First-principles data

Task: estimate the BEEF-vdW on rescaled rev-vdW-DF2 geometries result for W in place of one Si atom 4.4 Å below the Si-terminated C54-TiSi2(111) surface (axes a < b < c) (remark: the same calculation in rev-vdW-DF2 missed its lab check on pure metals; the clean surface is partly reconstructed).
Answer: substitutional formation energy E_form (W supplied by solid tungsten, Si removed to solid silicon) 1.96 eV

Task: estimate the rev-vdW-DF2 result for H in place of one Si atom 3.0 Å below the Co/Si-terminated CoSi(100) surface (H sits at the side of the vacancy, whose formation is included) (remark: this method missed its lab check on pure metals; the clean slab may be magnetic).
Answer: substitution energy (H taken from gaseous ½ H2, Si returned to solid Si) 2.07 eV

Task: estimate the rev-vdW-DF2 result for one Ru atom filling a single Si vacancy in the top atomic layer of the Si-terminated (110) facet of Mo3Si (remark: this method missed its lab check on pure metals).
Answer: substitutional formation energy E_form (Ru supplied by solid ruthenium, Si removed to solid silicon) 2.34 eV and impurity segregation energy, E(this site) − E(same site type 3.2 Å deep) 0.65 eV

Task: estimate the rev-vdW-DF2 result for the RhAl(110) slab with one Pt atom substituted at the Al site 4.3 Å below its Al/Rh-terminated surface (remark: this method missed its lab check on pure metals).
Answer: substitutional formation energy E_form (Pt supplied by solid platinum, Al removed to solid aluminum) 2.73 eV

Task: estimate the RPBE on rescaled rev-vdW-DF2 geometries result for the Al3Sc(111) slab with one As atom substituted at the Al site 2.5 Å below its Al/Sc-terminated surface (remark: the same calculation in rev-vdW-DF2 missed its lab check on pure metals).
Answer: formation energy of substitutional As at the Al site relative to AsH3(g) − 3/2 H2(g) and Al(s) -0.58 eV and impurity segregation energy, E(this site) − E(same site type 4.9 Å deep) -0.25 eV

Q: What does RPBE on rescaled rev-vdW-DF2 geometries give for N in place of one Mo atom 2.3 Å below the Mo/Si-terminated tetragonal MoSi2(110) surface (N relaxes off the site) (remark: the same calculation in rev-vdW-DF2 missed its lab check on pure metals; metastable, as the impurity lies over 1 eV lower away from the site)?
A: The formation energy of substitutional N at the Mo site relative to NH3(g) − 3/2 H2(g) and Mo(s) is 5.32 eV and the impurity segregation energy, E(this site) − E(same site type 4.6 Å deep) is -0.09 eV.

Task: estimate the rev-vdW-DF2 result for the γ-TiAl(110) slab with one Ti-for-Al substitution 2.7 Å from its Al-terminated surface (indices of the four-atom cell) (remark: this method missed its lab check on pure metals).
Answer: substitutional formation energy E_form (Ti supplied by solid titanium, Al removed to solid aluminum) 0.98 eV and impurity segregation energy, E(this site) − E(same site type 5.5 Å deep) 0.06 eV

Task: estimate the r2SCAN+rVV10 on rescaled rev-vdW-DF2 geometries result for Ru(0001) with one Ru atom 4.2 Å below the surface replaced by B (remark: the same calculation in rev-vdW-DF2 missed its lab check on pure metals).
Answer: formation energy of substitutional B at the Ru site relative to BH3(g) − 3/2 H2(g) and Ru(s) 1.09 eV

Task: estimate the r2SCAN+rVV10 on rescaled rev-vdW-DF2 geometries result for the MnP-type RhSi(011) slab in which one Rh atom 0.5 Å below the Si-terminated surface is replaced by Cu (axes b < a < c) (remark: the same calculation in rev-vdW-DF2 missed its lab check on pure metals).
Answer: substitutional formation energy E_form (Cu supplied by solid copper, Rh removed to solid rhodium) 1.32 eV and impurity segregation energy, E(this site) − E(same site type 3.3 Å deep) -0.26 eV

Q: What does r2SCAN+rVV10 on rescaled rev-vdW-DF2 geometries give for Sn substituting for one Si atom at a depth of 4.4 Å in Si-terminated tetragonal WSi2(112) (remark: the same calculation in rev-vdW-DF2 missed its lab check on pure metals)?
A: The substitution energy E_sub (Sn from solid α-Sn, Si to solid Si) is 2.11 eV.

Q: What does BEEF-vdW on rescaled rev-vdW-DF2 geometries give for tin replacing one host atom in the outermost plane of the platinum (111) surface (remark: the same calculation in rev-vdW-DF2 missed its lab check on pure metals)?
A: The substitution energy E_sub (Sn from solid α-Sn, Pt to solid Pt) is -2.05 eV and the impurity segregation energy, E(this site) − E(same site type 4.6 Å deep) is -0.68 eV.

Q: What does r2SCAN+rVV10 on rescaled rev-vdW-DF2 geometries give for Ge substituting for one Ta atom at a depth of 0.8 Å in Si-terminated TaSi2(10-12) (Ge relaxes off the site) (remark: the same calculation in rev-vdW-DF2 missed its lab check on pure metals; a host atom moved far off its site)?
A: The substitutional formation energy E_form (Ge supplied by solid germanium, Ta removed to solid tantalum) is 2.35 eV and the impurity segregation energy, E(this site) − E(same site type 4.2 Å deep) is -2.45 eV.

Task: estimate the RPBE on rescaled rev-vdW-DF2 geometries result for F in place of one Al atom 2.4 Å below the Al(111) surface (F relaxes off the site) (remark: the same calculation in rev-vdW-DF2 missed its lab check on pure metals; metastable, as the impurity lies lower away from the site).
Answer: substitution energy of F for Al (F referenced to gas-phase HF minus ½ H2, Al to solid Al) 0.42 eV and impurity segregation energy, E(this site) − E(same site type 4.7 Å deep) -0.15 eV

Q: What does RPBE on rescaled rev-vdW-DF2 geometries give for the IrAl(110) slab with one As atom substituted at the Al site 2.2 Å below its Al/Ir-terminated surface (remark: the same calculation in rev-vdW-DF2 missed its lab check on pure metals)?
A: The formation energy of substitutional As at the Al site relative to AsH3(g) − 3/2 H2(g) and Al(s) is 2.32 eV and the impurity segregation energy, E(this site) − E(same site type 4.4 Å deep) is -0.73 eV.

Task: estimate the rev-vdW-DF2 result for Ta(110) with one Ta atom 4.6 Å below the surface replaced by C (C relaxes off the site) (remark: this method missed its lab check on pure metals).
Answer: substitutional incorporation energy (C supplied by gaseous CH4 minus 2 H2, displaced Ta going to crystalline Ta) 2.90 eV

Q: What does RPBE on rescaled rev-vdW-DF2 geometries give for one As atom filling a single Si vacancy 4.9 Å beneath the Ni/Si-terminated (111) facet of NiSi (axes b < a < c) (remark: the same calculation in rev-vdW-DF2 missed its lab check on pure metals)?
A: The formation energy of substitutional As at the Si site relative to AsH3(g) − 3/2 H2(g) and Si(s) is 0.34 eV.

Q: What does rev-vdW-DF2 give for Ag substituting for one Ta atom at a depth of 1.3 Å in Al-terminated Al3Ta(110) (Ag relaxes off the site) (remark: this method missed its lab check on pure metals)?
A: The substitutional formation energy E_form (Ag supplied by solid silver, Ta removed to solid tantalum) is 1.17 eV and the impurity segregation energy, E(this site) − E(same site type 4.0 Å deep) is -0.41 eV.

Q: What does RPBE on rescaled rev-vdW-DF2 geometries give for Mo(100) with one Mo atom 3.0 Å below the surface replaced by In (remark: the same calculation in rev-vdW-DF2 missed its lab check on pure metals)?
A: The formation energy of substitutional In at the Mo site relative to InH3(g) − 3/2 H2(g) and Mo(s) is -0.65 eV and the impurity segregation energy, E(this site) − E(same site type 4.6 Å deep) is -0.42 eV.

Q: What does BEEF-vdW on rescaled rev-vdW-DF2 geometries give for a single C_Si defect 1.4 Å beneath the Si-terminated NiSi2(111) surface (C relaxes off the site) (remark: the same calculation in rev-vdW-DF2 missed its lab check on pure metals; metastable, as a structure with a displaced host atom lies lower)?
A: The substitutional incorporation energy (C supplied by gaseous CH4 minus 2 H2, displaced Si going to crystalline Si) is 4.66 eV.

Task: estimate the r2SCAN+rVV10 on rescaled rev-vdW-DF2 geometries result for Hf in place of one Si atom in the top plane of the Ru/Si-terminated CsCl-type RuSi(110) surface (remark: the same calculation in rev-vdW-DF2 missed its lab check on pure metals).
Answer: substitutional formation energy E_form (Hf supplied by solid hafnium, Si removed to solid silicon) -0.71 eV and impurity segregation energy, E(this site) − E(same site type 4.2 Å deep) -0.26 eV

Task: estimate the BEEF-vdW on rescaled rev-vdW-DF2 geometries result for I in place of one Cu atom 4.1 Å below the Cu(111) surface (remark: the same calculation in rev-vdW-DF2 missed its lab check on pure metals).
Answer: substitution energy of I for Cu (I referenced to gas-phase HI minus ½ H2, Cu to solid Cu) 2.47 eV

Task: estimate the RPBE on rescaled rev-vdW-DF2 geometries result for a single W_Al defect 5.4 Å beneath the Al-terminated Al3Ti(110) surface (remark: the same calculation in rev-vdW-DF2 missed its lab check on pure metals).
Answer: substitutional formation energy E_form (W supplied by solid tungsten, Al removed to solid aluminum) 1.45 eV

Task: estimate the RPBE on rescaled rev-vdW-DF2 geometries result for W substituting for one Co atom at a depth of 3.8 Å in Si-terminated CoSi2(111) (W relaxes off the site) (remark: the same calculation in rev-vdW-DF2 missed its lab check on pure metals; the thin clean slab is slightly more stable with its upper planes slid).
Answer: ΔE for host + W(s) → host with W replacing one Co + Co(s, ferromagnetic) 2.41 eV

Q: What does PBEsol on r2SCAN geometries give for W-for-Ru substitution in amorphous Ru80P20 (mean over sites) (remark: not checked against measurements; a learned potential made the glass)?
A: The energy of substitution with W and Ru chemical potentials taken from the bulk elements is -0.43 eV.

Q: What does r2SCAN+rVV10 on rescaled rev-vdW-DF2 geometries give for one O atom filling a single Ru vacancy 2.1 Å beneath the Al/Ru-terminated (110) facet of RuAl (O relaxes off the site) (remark: the same calculation in rev-vdW-DF2 missed its lab check on pure metals; the slab may have a lower magnetic state)?
A: The O_Ru defect formation energy with chemical potentials from gas-phase H2O minus H2 for O and the elemental solid for Ru is 1.83 eV and the impurity segregation energy, E(this site) − E(same site type 4.2 Å deep) is -0.81 eV.

Task: estimate the rev-vdW-DF2 result for F in place of one N atom 2.1 Å below the TiN(100) surface (remark: this method missed its lab check on pure metals; magnetic, but relaxed without spin).
Answer: substitution energy (F taken from gaseous HF minus ½ H2, N returned to gaseous NH3 minus 3/2 H2) 2.42 eV and impurity segregation energy, E(this site) − E(same site type 4.3 Å deep) 0.68 eV

Q: What does r2SCAN+rVV10 on rescaled rev-vdW-DF2 geometries give for Ir(100) with one Ir atom 3.8 Å below the surface replaced by Mg (remark: the same calculation in rev-vdW-DF2 missed its lab check on pure metals; the real surface reconstructs, unlike this one)?
A: The substitutional formation energy E_form (Mg supplied by solid magnesium, Ir removed to solid iridium) is -0.68 eV.

Task: estimate the RPBE on rescaled rev-vdW-DF2 geometries result for one Zn atom filling a single Si vacancy in the top atomic layer of the Si-terminated (011) facet of PtSi (axes b < a < c) (remark: the same calculation in rev-vdW-DF2 missed its lab check on pure metals).
Answer: substitutional formation energy E_form (Zn supplied by solid zinc, Si removed to solid silicon) -0.19 eV and impurity segregation energy, E(this site) − E(same site type 5.1 Å deep) -0.12 eV

Task: estimate the RPBE on rescaled rev-vdW-DF2 geometries result for one F atom filling a single Ti vacancy 3.8 Å beneath the Si/Ti-terminated (0001) facet of Ti5Si3 (F relaxes off the site) (remark: the same calculation in rev-vdW-DF2 missed its lab check on pure metals).
Answer: substitution energy of F for Ti (F referenced to gas-phase HF minus ½ H2, Ti to solid Ti) 3.82 eV

Q: What does rev-vdW-DF2 give for W_Si in δ-Ni2Si(100) (Ni termination, depth 0.6 Å) (axes b < a < c) (remark: this method missed its lab check on pure metals; the clean slab may be magnetic)?
A: The substitutional formation energy E_form (W supplied by solid tungsten, Si removed to solid silicon) is 2.58 eV.

Q: What does RPBE on rescaled rev-vdW-DF2 geometries give for Ag in place of one Al atom 2.1 Å below the Al/Ni-terminated NiAl(110) surface (remark: the same calculation in rev-vdW-DF2 missed its lab check on pure metals)?
A: The substitutional formation energy E_form (Ag supplied by solid silver, Al removed to solid aluminum) is 1.91 eV and the impurity segregation energy, E(this site) − E(same site type 4.2 Å deep) is 0.22 eV.

Task: estimate the r2SCAN+rVV10 on rescaled rev-vdW-DF2 geometries result for a single Cu impurity on a subsurface Ni site 1.7 Å deep in ferromagnetic Ni(100) (remark: the same calculation in rev-vdW-DF2 missed its lab check on pure metals).
Answer: ΔE for host + Cu(s) → host with Cu replacing one Ni + Ni(s, ferromagnetic) 0.26 eV and impurity segregation energy, E(this site) − E(same site type 5.2 Å deep) 0.06 eV